Relaxed structures from a DFT study of As on Si's site next to Cl on C's site in SiC (P63mc)

They can include metastable forms and reference structures, such as a clean host or a free molecule. Learned potentials proposed many of the starting structures, and made any amorphous part.

A periodic cell (AsC199ClSi199, charge +2), relaxed in r2SCAN:
400
Lattice="15.3893 0 0 -7.6947 13.3275 0 0 0 20.1545" pbc="T T T"
C 6.155 -0.001 1.888
C 9.231 -0.001 1.886
C 1.548 2.667 1.876
C 4.619 2.666 1.882
C 7.692 2.666 1.886
C 10.759 2.668 1.872
C 13.846 2.663 1.897
C 0.005 5.339 1.876
C 3.079 5.332 1.886
C 6.155 5.332 1.887
C 9.23 5.332 1.885
C 12.301 5.339 1.874
C -1.541 7.999 1.885
C 1.54 7.999 1.882
C 4.617 7.996 1.887
C 7.693 7.996 1.888
C 10.77 7.998 1.888
C -3.079 10.662 1.888
C -0.002 10.662 1.888
C 3.077 10.66 1.886
C 6.155 10.659 1.885
C 9.233 10.66 1.888
C -4.616 13.325 1.885
C 4.612 13.315 1.872
C 7.696 13.315 1.874
Si 0.028 1.757 2.458
Si 3.09 1.773 2.507
Si 6.155 1.775 2.514
Si 9.222 1.774 2.509
Si 12.273 1.755 2.457
Si 1.544 4.446 2.506
Si 4.619 4.441 2.513
Si 7.691 4.443 2.514
Si 10.764 4.446 2.502
Si -1.543 4.478 2.458
Si -3.081 7.117 2.51
Si 0.002 7.121 2.506
Si 3.078 7.111 2.513
Si 6.154 7.108 2.517
Si 9.231 7.11 2.515
Si -4.616 9.774 2.515
Si -1.54 9.776 2.516
Si 1.537 9.774 2.514
Si 4.615 9.771 2.514
Si 7.694 9.771 2.515
Si -6.15 12.433 2.51
Si -3.077 12.438 2.516
Si -0.004 12.437 2.516
Si 3.069 12.431 2.509
Si 6.154 12.43 2.502
C 0.013 1.76 4.373
C 3.086 1.773 4.402
C 6.156 1.775 4.41
C 9.23 1.776 4.411
C 12.279 1.758 4.372
C 1.539 4.443 4.411
C 4.62 4.44 4.408
C 7.694 4.442 4.412
C 10.766 4.443 4.407
C -1.548 4.463 4.373
C -3.078 7.108 4.414
C 0 7.117 4.402
C 3.077 7.113 4.408
C 6.155 7.108 4.415
C 9.233 7.109 4.414
C -4.616 9.774 4.413
C -1.54 9.774 4.415
C 1.537 9.775 4.41
C 4.615 9.774 4.412
C 7.695 9.773 4.414
C -6.157 12.44 4.414
C -3.079 12.438 4.415
C -0.001 12.439 4.414
C 3.075 12.437 4.411
C 6.153 12.434 4.407
Si 13.841 2.66 4.59
Si 3.082 0 5.037
Si 6.155 0 5.037
Si 1.556 2.663 4.999
Si 4.625 2.668 5.038
Si 7.687 2.666 5.032
Si 10.75 2.675 5.015
Si 0.006 5.348 4.999
Si 3.095 5.342 5.03
Si 6.155 5.332 5.037
Si 9.222 5.336 5.033
Si 12.291 5.339 5.018
Si -4.621 8.001 5.033
Si -1.538 8.001 5.037
Si 1.544 8.003 5.038
Si 4.617 7.996 5.037
Si 7.692 7.996 5.037
Si -6.154 10.657 5.033
Si -3.077 10.663 5.037
Si -0.001 10.662 5.037
Si 3.074 10.656 5.032
Si 6.154 10.65 5.033
Si 1.534 13.325 5.035
Si 4.613 13.304 5.015
Si 7.691 13.306 5.018
C 9.233 0 6.927
C 1.628 2.581 6.862
C 4.645 2.665 6.927
C 7.688 2.66 6.923
C 10.738 2.66 6.92
Cl 13.83 2.654 6.876
C 6.168 5.332 6.927
C 9.229 5.334 6.928
C 3.12 5.356 6.904
C 12.291 5.351 6.923
C -0.029 5.45 6.862
C -4.617 8.008 6.925
C -1.544 8.006 6.929
C 1.553 8.022 6.927
C 4.623 8.007 6.927
C 7.698 7.999 6.928
C -6.146 10.656 6.925
C -3.076 10.663 6.927
C -0.002 10.664 6.927
C 3.069 10.659 6.923
C 6.156 10.657 6.928
C -4.611 13.319 6.929
C -1.539 13.325 6.927
C 4.595 13.301 6.92
C 7.701 13.301 6.923
Si 1.555 0.861 7.572
Si 4.625 0.893 7.562
Si 7.688 0.885 7.561
Si 10.753 0.878 7.576
Si 3.123 3.576 7.567
Si 6.161 3.556 7.561
Si 9.183 3.56 7.563
Si -1.555 6.248 7.572
Si 1.581 6.248 7.567
Si 4.637 6.232 7.551
Si 7.69 6.225 7.561
Si 10.74 6.256 7.565
Si -3.076 8.896 7.562
Si 0.007 8.891 7.562
Si 3.082 8.889 7.561
Si 6.157 8.879 7.561
Si 9.233 8.885 7.562
Si -4.607 11.547 7.562
Si 1.533 11.547 7.561
Si 4.597 11.504 7.563
Si 7.71 11.504 7.565
Si -1.538 11.551 7.56
Si 13.842 0.563 7.664
Si 12.025 3.71 7.664
As 0.688 3.952 7.821
C 4.621 6.222 9.449
C 1.539 0.89 9.463
C 4.62 0.888 9.458
C 7.694 0.889 9.455
C 10.771 0.888 9.463
C 13.847 0.866 9.468
C 3.101 3.544 9.47
C 6.162 3.556 9.457
C 9.229 3.555 9.456
C 12.289 3.563 9.468
C -1.539 6.219 9.463
C 1.541 6.245 9.47
C 7.695 6.222 9.455
C 10.77 6.224 9.457
C -3.078 8.887 9.457
C 0.001 8.889 9.458
C 3.082 8.89 9.457
C 6.158 8.885 9.455
C 9.234 8.886 9.455
C 4.615 11.547 9.456
C 7.697 11.546 9.457
C -4.616 11.55 9.457
C -1.538 11.551 9.455
C 1.539 11.551 9.455
C 0.012 3.561 9.56
Si 1.584 2.648 10.145
Si 4.634 2.66 10.094
Si 7.688 2.663 10.086
Si 10.743 2.654 10.107
Si 13.837 2.658 10.079
Si 3.084 5.335 10.082
Si 6.156 5.333 10.081
Si 9.227 5.336 10.087
Si -3.081 5.36 10.106
Si 0.007 5.379 10.145
Si -4.617 8.006 10.086
Si -1.537 8.01 10.086
Si 1.543 8.015 10.094
Si 4.618 7.996 10.081
Si 7.695 7.997 10.083
Si -6.148 10.658 10.086
Si -3.075 10.664 10.083
Si -0.002 10.664 10.083
Si 3.072 10.658 10.086
Si 6.156 10.654 10.087
Si -7.671 13.311 10.106
Si -4.605 13.323 10.086
Si -1.539 13.325 10.083
Si 1.528 13.321 10.087
Si 4.592 13.308 10.107
C 3.08 0 11.972
C 6.157 0 11.97
C 9.233 0 11.971
C 1.549 2.66 12.004
C 4.624 2.663 11.979
C 7.696 2.665 11.971
C 10.77 2.666 11.977
C 13.847 2.664 11.959
C -3.079 5.333 11.977
C 0 5.343 12.004
C 3.08 5.332 11.97
C 6.156 5.332 11.968
C 9.233 5.332 11.969
C -4.616 7.998 11.97
C -1.538 7.999 11.972
C 1.54 8.004 11.979
C 4.617 7.997 11.968
C 7.695 7.997 11.968
C -6.155 10.662 11.97
C -3.077 10.663 11.969
C 0 10.664 11.97
C 3.078 10.664 11.971
C 6.156 10.662 11.969
C -7.693 13.326 11.977
C 4.615 13.326 11.977
Si 0.002 1.774 12.61
Si 3.092 1.771 12.62
Si 6.159 1.775 12.608
Si 9.227 1.774 12.608
Si 12.308 1.775 12.608
Si -1.541 4.446 12.61
Si 1.548 4.448 12.617
Si 4.62 4.443 12.604
Si 7.692 4.443 12.602
Si 10.767 4.446 12.608
Si -3.078 7.116 12.608
Si 0.002 7.124 12.62
Si 3.079 7.111 12.604
Si 6.156 7.108 12.601
Si 9.233 7.11 12.602
Si -4.615 9.775 12.603
Si -1.539 9.778 12.604
Si 1.538 9.778 12.608
Si 4.616 9.772 12.602
Si 7.696 9.772 12.602
Si -6.149 12.436 12.608
Si -3.074 12.438 12.604
Si -0.002 12.438 12.604
Si 3.072 12.436 12.608
Si 6.156 12.433 12.608
C -0.002 1.778 14.497
C 3.082 1.775 14.505
C 6.158 1.776 14.498
C 9.233 1.777 14.497
C 12.311 1.777 14.495
C -1.54 4.441 14.497
C 1.541 4.444 14.503
C 4.618 4.443 14.496
C 7.694 4.443 14.494
C 10.772 4.443 14.496
C -3.077 7.109 14.497
C 0 7.113 14.505
C 3.078 7.109 14.496
C 6.156 7.109 14.494
C 9.234 7.109 14.494
C -4.616 9.774 14.495
C -1.539 9.775 14.496
C 1.539 9.777 14.498
C 4.616 9.774 14.494
C 7.695 9.774 14.494
C -6.155 12.439 14.497
C -3.077 12.439 14.496
C 0 12.439 14.496
C 3.077 12.44 14.497
C 6.156 12.439 14.496
Si 6.156 0 15.12
Si 9.232 -0.001 15.12
Si -1.54 2.665 15.121
Si 1.541 2.666 15.121
Si 4.621 2.666 15.122
Si 7.694 2.666 15.12
Si 10.771 2.666 15.119
Si -3.08 5.333 15.119
Si 0.001 5.334 15.121
Si 3.081 5.333 15.121
Si 6.156 5.332 15.118
Si 9.231 5.333 15.118
Si -4.618 7.998 15.118
Si -1.54 8.001 15.123
Si 1.541 8 15.122
Si 4.618 7.997 15.118
Si 7.694 7.997 15.117
Si -6.155 10.661 15.118
Si -3.077 10.663 15.119
Si 0 10.663 15.12
Si 3.078 10.662 15.12
Si 6.156 10.66 15.118
Si -7.694 13.326 15.119
Si -4.614 13.325 15.123
Si 4.616 13.326 15.119
C 0 -0.001 17.006
C 6.156 0 17.007
C 9.232 0 17.006
C 12.311 0 17.005
C -1.54 2.665 17.007
C 1.539 2.665 17.007
C 4.618 2.666 17.008
C 7.694 2.666 17.006
C 10.772 2.666 17.005
C -3.079 5.332 17.006
C -0.001 5.332 17.007
C 3.079 5.332 17.007
C 6.156 5.332 17.006
C 9.232 5.332 17.004
C -4.618 7.998 17.005
C -1.54 7.998 17.008
C 1.54 7.998 17.008
C 4.617 7.997 17.006
C 7.695 7.997 17.005
C -6.155 10.661 17.005
C -3.078 10.662 17.007
C -0.001 10.663 17.007
C 3.077 10.662 17.006
C 6.156 10.661 17.004
C -4.616 13.326 17.008
Si 1.54 0.887 17.632
Si 4.618 0.888 17.635
Si 7.693 0.889 17.635
Si 10.77 0.888 17.631
Si 13.85 0.887 17.63
Si 0 3.554 17.632
Si 3.08 3.555 17.632
Si 6.156 3.555 17.635
Si 9.231 3.556 17.631
Si 12.31 3.555 17.63
Si -1.54 6.222 17.632
Si 1.541 6.221 17.632
Si 4.618 6.221 17.635
Si 7.693 6.221 17.634
Si 10.769 6.222 17.631
Si -3.079 8.886 17.635
Si 0 8.886 17.635
Si 3.079 8.885 17.635
Si 6.156 8.884 17.634
Si 9.233 8.885 17.634
Si -4.617 11.549 17.635
Si 1.538 11.55 17.635
Si 4.616 11.548 17.631
Si 7.695 11.547 17.631
Si -1.54 11.551 17.636
C 1.539 0.887 19.528
C 4.617 0.888 19.53
C 7.693 0.889 19.531
C 10.77 0.888 19.527
C 13.849 0.887 19.529
C -0.001 3.554 19.531
C 3.08 3.556 19.527
C 6.156 3.555 19.529
C 9.229 3.556 19.526
C 12.309 3.555 19.529
C -1.54 6.221 19.528
C 1.541 6.221 19.527
C 4.617 6.22 19.53
C 7.693 6.221 19.529
C 10.768 6.222 19.526
C -3.08 8.886 19.531
C -0.001 8.886 19.53
C 3.079 8.885 19.529
C 6.156 8.884 19.529
C 9.232 8.885 19.531
C -4.618 11.549 19.531
C 1.538 11.55 19.531
C 4.616 11.546 19.526
C 7.694 11.546 19.526
C -1.54 11.55 19.531
Si 1.545 2.666 20.137
Si 4.619 2.665 20.147
Si 7.692 2.666 20.148
Si 10.764 2.667 20.135
Si 13.848 2.665 20.134
Si 0.003 5.337 20.137
Si 3.08 5.332 20.148
Si 9.23 5.333 20.147
Si 12.306 5.337 20.136
Si -4.619 7.998 20.149
Si -1.54 8 20.148
Si 1.539 7.999 20.147
Si -6.155 10.66 20.149
Si 3.076 10.66 20.148
Si 6.155 10.658 20.147
Si -4.615 13.325 20.148
Si 1.535 13.326 20.148
Si 4.613 13.32 20.135
Si 7.697 13.32 20.136
Si 6.155 -0.001 20.151
Si 6.155 5.332 20.15
Si 4.617 7.996 20.15
Si 7.694 7.996 20.151
Si -3.078 10.662 20.152
Si -0.002 10.662 20.151

A periodic cell (AsC199ClSi199, charge +1, net moment 1 μB), relaxed in r2SCAN:
400
Lattice="15.3893 0 0 -7.6947 13.3275 0 0 0 20.1545" pbc="T T T"
Si 6.155 0 -0.001
Si 9.233 0 -0.001
Si 7.694 2.667 -0.002
Si 7.694 7.997 -0.001
Si -3.079 10.662 -0.001
Si 0 10.662 -0.002
Si 3.078 10.662 -0.001
C 6.156 0 1.887
C 9.233 0 1.887
C 1.542 2.664 1.879
C 4.621 2.667 1.879
C 7.694 2.667 1.887
C 10.768 2.667 1.879
C 13.847 2.664 1.879
C 0 5.335 1.878
C 3.085 5.336 1.872
C 6.157 5.332 1.886
C 9.232 5.332 1.886
C 12.304 5.336 1.872
C -4.619 7.997 1.887
C -1.543 8 1.879
C 1.543 8 1.879
C 4.618 7.997 1.887
C 7.694 7.997 1.888
C -6.156 10.66 1.887
C -3.079 10.662 1.887
C 0 10.663 1.887
C 3.078 10.662 1.887
C 6.156 10.66 1.887
C -4.616 13.323 1.88
C 4.616 13.323 1.88
C 7.694 13.319 1.873
Si 0 1.765 2.493
Si 3.087 1.772 2.5
Si 6.157 1.777 2.514
Si 9.232 1.777 2.514
Si 12.302 1.772 2.5
Si -1.55 4.449 2.493
Si 1.549 4.449 2.493
Si 4.618 4.443 2.51
Si 7.694 4.443 2.516
Si 10.77 4.443 2.51
Si -3.08 7.109 2.511
Si 0 7.12 2.5
Si 3.079 7.109 2.511
Si 6.156 7.109 2.517
Si 9.233 7.109 2.517
Si -4.617 9.773 2.517
Si -1.54 9.775 2.514
Si 1.539 9.775 2.514
Si 4.617 9.773 2.517
Si 7.694 9.773 2.517
Si -6.156 12.437 2.511
Si -3.077 12.438 2.514
Si 0 12.44 2.515
Si 3.077 12.438 2.514
Si 6.155 12.437 2.511
C 0 1.746 4.377
C 3.095 1.767 4.385
C 6.158 1.777 4.411
C 9.23 1.777 4.411
C 12.293 1.767 4.385
C 4.621 4.442 4.41
C 7.694 4.443 4.413
C 10.767 4.442 4.41
C -1.565 4.458 4.377
C 1.565 4.458 4.377
C -3.08 7.112 4.411
C 0 7.13 4.384
C 3.08 7.112 4.411
C 6.155 7.108 4.415
C 9.233 7.108 4.415
C -4.617 9.773 4.414
C -1.54 9.777 4.41
C 1.54 9.777 4.41
C 4.617 9.773 4.414
C 7.694 9.773 4.415
C -6.154 12.436 4.412
C -3.076 12.437 4.411
C 0 12.44 4.411
C 3.075 12.437 4.411
C 6.153 12.436 4.412
Si 3.082 -0.001 5.024
Si 6.156 0 5.031
Si 9.232 0 5.031
Si 12.307 -0.001 5.024
Si 1.546 2.661 4.97
Si 4.62 2.663 5.024
Si 7.694 2.666 5.031
Si 10.769 2.663 5.024
Si 13.842 2.661 4.97
Si 0 5.343 4.971
Si 3.085 5.334 5.021
Si 6.157 5.331 5.033
Si 9.232 5.331 5.033
Si 12.304 5.334 5.021
Si -4.617 7.998 5.035
Si -1.538 8.001 5.026
Si 1.538 8.001 5.026
Si 4.617 7.998 5.035
Si 7.694 7.996 5.035
Si -6.155 10.66 5.034
Si -3.077 10.662 5.032
Si 0 10.664 5.03
Si 3.077 10.662 5.032
Si 6.154 10.66 5.034
Si 7.694 13.32 5.023
As 0 3.556 6.741
C 0 0.004 6.934
C 6.157 0 6.924
C 9.231 0 6.924
C 1.652 2.599 6.898
C 13.736 2.599 6.898
C 4.629 2.663 6.924
C 7.694 2.665 6.924
C 10.76 2.663 6.924
C -3.076 5.327 6.928
C 3.076 5.327 6.928
C 6.156 5.331 6.927
C 9.233 5.331 6.927
C 0 5.465 6.898
C -4.616 7.996 6.928
C -1.543 8.009 6.922
C 1.543 8.009 6.922
C 4.616 7.996 6.928
C 7.694 7.996 6.927
C -6.156 10.661 6.928
C -3.077 10.663 6.924
C 0 10.667 6.92
C 3.076 10.663 6.924
C 6.155 10.661 6.928
C -4.608 13.318 6.924
C 4.608 13.318 6.924
Si 1.556 0.859 7.556
Si 4.622 0.885 7.552
Si 7.694 0.888 7.554
Si 10.766 0.885 7.552
Si 13.833 0.859 7.556
Si 3.11 3.554 7.555
Si 6.164 3.555 7.55
Si 9.225 3.555 7.55
Si 12.279 3.554 7.555
Si -1.559 6.247 7.558
Si 1.558 6.247 7.558
Si 4.62 6.222 7.557
Si 7.694 6.221 7.556
Si 10.768 6.222 7.557
Si -3.08 8.892 7.557
Si 0 8.895 7.551
Si 3.08 8.892 7.557
Si 6.156 8.883 7.557
Si 9.233 8.883 7.557
Si -4.612 11.542 7.551
Si 4.611 11.542 7.551
Si 7.694 11.544 7.557
Si -1.538 11.551 7.554
Si 1.537 11.551 7.554
C -1.586 6.244 9.447
C 1.586 6.244 9.447
C 0 8.905 9.446
C 1.55 0.856 9.463
C 4.621 0.885 9.455
C 7.694 0.89 9.453
C 10.768 0.885 9.455
C 13.839 0.856 9.463
Cl 0 3.557 9.5
C 3.102 3.555 9.463
C 6.164 3.557 9.451
C 9.224 3.557 9.451
C 12.287 3.555 9.463
C 4.619 6.218 9.456
C 7.694 6.22 9.453
C 10.769 6.218 9.456
C -3.083 8.897 9.455
C 3.083 8.896 9.455
C 6.156 8.883 9.453
C 9.232 8.883 9.453
C -4.615 11.54 9.451
C 4.614 11.539 9.451
C 7.694 11.547 9.456
C -1.54 11.553 9.453
C 1.54 11.553 9.453
Si 4.659 2.656 10.088
Si 7.694 2.663 10.079
Si 10.73 2.656 10.088
Si 3.093 5.342 10.097
Si 6.16 5.335 10.08
Si 9.229 5.335 10.08
Si 12.296 5.342 10.097
Si -4.616 8 10.079
Si -1.538 8.03 10.097
Si 1.537 8.03 10.097
Si 4.616 8 10.079
Si 7.694 7.996 10.078
Si -3.075 10.662 10.08
Si 0 10.672 10.078
Si 3.075 10.662 10.08
Si 6.154 10.654 10.079
Si 9.235 10.654 10.079
Si -4.586 13.29 10.087
Si -1.532 13.323 10.08
Si 1.532 13.323 10.08
Si 4.586 13.29 10.087
Si 7.694 13.303 10.1
Si 1.8 2.508 10.197
Si 13.589 2.508 10.197
Si 0 5.879 10.286
C 6.157 0 11.969
C 9.231 0 11.969
C 1.557 2.651 12.001
C 4.625 2.663 11.974
C 7.694 2.666 11.968
C 10.764 2.663 11.974
C 13.831 2.651 12.001
C -3.08 5.333 11.976
C 0 5.329 12.032
C 3.079 5.333 11.976
C 6.156 5.33 11.967
C 9.232 5.33 11.967
C -1.555 8.013 11.985
C 1.554 8.013 11.985
C 4.619 7.996 11.967
C 7.694 7.996 11.966
C 10.77 7.996 11.967
C -6.155 10.66 11.967
C -3.079 10.665 11.968
C 0 10.664 11.969
C 3.078 10.665 11.968
C 6.155 10.66 11.967
C -4.61 13.321 11.974
C 4.61 13.321 11.974
C 7.694 13.321 11.976
Si 0 1.757 12.616
Si 3.111 1.757 12.636
Si 6.164 1.773 12.606
Si 9.225 1.773 12.606
Si 12.278 1.757 12.636
Si -1.551 4.449 12.618
Si 1.55 4.449 12.618
Si 4.624 4.444 12.607
Si 7.694 4.443 12.601
Si 10.765 4.444 12.607
Si -3.084 7.119 12.61
Si 0 7.145 12.611
Si 3.083 7.119 12.61
Si 6.157 7.109 12.599
Si 9.232 7.109 12.599
Si -4.615 9.772 12.6
Si -1.543 9.783 12.609
Si 1.543 9.783 12.609
Si 4.614 9.772 12.6
Si 7.694 9.771 12.6
Si -6.151 12.429 12.607
Si -3.07 12.433 12.606
Si 0 12.438 12.602
Si 3.07 12.433 12.606
Si 6.15 12.429 12.607
C 0 1.777 14.496
C 3.084 1.773 14.51
C 6.157 1.776 14.497
C 9.231 1.776 14.497
C 12.305 1.773 14.51
C -1.542 4.441 14.5
C 1.541 4.441 14.5
C 4.618 4.442 14.496
C 7.694 4.442 14.493
C 10.771 4.442 14.496
C -3.079 7.109 14.499
C 0 7.12 14.506
C 3.078 7.109 14.499
C 6.156 7.108 14.492
C 9.233 7.108 14.492
C -4.616 9.774 14.493
C -1.539 9.779 14.5
C 1.538 9.779 14.5
C 4.616 9.774 14.493
C 7.694 9.773 14.492
C -6.155 12.438 14.496
C -3.076 12.439 14.497
C 0 12.44 14.496
C 3.076 12.439 14.497
C 6.154 12.438 14.496
Si 6.157 -0.001 15.122
Si 9.231 -0.001 15.122
Si 1.541 2.666 15.126
Si 4.624 2.667 15.127
Si 7.694 2.667 15.121
Si 10.765 2.667 15.127
Si 13.848 2.666 15.126
Si 0 5.339 15.12
Si 3.082 5.333 15.124
Si 6.158 5.333 15.119
Si 9.231 5.333 15.119
Si 12.307 5.333 15.124
Si -4.618 7.997 15.119
Si -1.54 8.002 15.125
Si 1.539 8.002 15.125
Si 4.618 7.997 15.119
Si 7.694 7.996 15.117
Si -3.078 10.662 15.122
Si 0 10.665 15.124
Si 3.077 10.662 15.122
Si 6.155 10.659 15.119
Si 9.234 10.659 15.119
Si -4.614 13.321 15.127
Si 4.613 13.321 15.127
Si 7.694 13.323 15.122
C 0 -0.001 17.005
C 6.156 0 17.007
C 9.233 0 17.007
C -1.54 2.665 17.006
C 1.539 2.665 17.006
C 4.619 2.666 17.008
C 7.694 2.666 17.006
C 10.77 2.666 17.008
C -3.08 5.332 17.007
C 0 5.332 17.004
C 3.079 5.332 17.007
C 6.156 5.332 17.004
C 9.232 5.332 17.004
C -4.618 7.998 17.005
C -1.541 7.999 17.009
C 1.54 7.999 17.009
C 4.618 7.998 17.005
C 7.694 7.997 17.004
C -6.156 10.661 17.004
C -3.079 10.663 17.007
C 0 10.664 17.009
C 3.078 10.663 17.007
C 6.155 10.661 17.004
C -4.616 13.326 17.009
C 4.616 13.326 17.009
Si 1.539 0.887 17.636
Si 4.618 0.888 17.638
Si 7.694 0.889 17.638
Si 10.771 0.888 17.638
Si 13.85 0.887 17.636
Si 0 3.556 17.635
Si 3.079 3.555 17.636
Si 6.157 3.556 17.637
Si 9.231 3.556 17.637
Si 12.309 3.555 17.636
Si -1.54 6.222 17.635
Si 1.539 6.222 17.635
Si 4.619 6.222 17.635
Si 7.694 6.221 17.636
Si 10.77 6.222 17.635
Si -3.08 8.886 17.637
Si 0 8.887 17.638
Si 3.08 8.886 17.637
Si 6.156 8.885 17.636
Si 9.232 8.885 17.636
Si -4.618 11.548 17.638
Si 4.617 11.548 17.638
Si 7.694 11.547 17.634
Si -1.54 11.551 17.639
Si 1.539 11.551 17.639
C 1.539 0.887 19.527
C 4.617 0.888 19.53
C 7.694 0.889 19.531
C 10.772 0.888 19.53
C 13.85 0.887 19.527
C 0 3.554 19.526
C 3.079 3.555 19.527
C 6.157 3.556 19.529
C 9.232 3.556 19.529
C 12.31 3.555 19.527
C -1.54 6.221 19.526
C 1.54 6.221 19.526
C 4.62 6.222 19.526
C 7.694 6.221 19.529
C 10.769 6.222 19.526
C -3.081 8.886 19.529
C 0 8.886 19.53
C 3.08 8.886 19.529
C 6.156 8.885 19.53
C 9.232 8.885 19.53
C -4.618 11.549 19.529
C 4.617 11.549 19.529
C 7.694 11.547 19.526
C -1.54 11.551 19.532
C 1.539 11.551 19.532
Si 1.54 2.665 20.146
Si 4.619 2.667 20.148
Si 10.77 2.667 20.148
Si 13.849 2.665 20.146
Si 0 5.333 20.146
Si 3.082 5.334 20.144
Si 12.307 5.334 20.144
Si -1.541 7.998 20.148
Si 1.541 7.998 20.148
Si -4.617 13.325 20.149
Si 4.616 13.325 20.149
Si 7.694 13.322 20.144
Si 6.157 5.333 20.152
Si 9.232 5.333 20.152
Si -4.619 7.997 20.152
Si 4.618 7.997 20.152
Si 6.156 10.661 20.152
Si 9.233 10.661 20.152
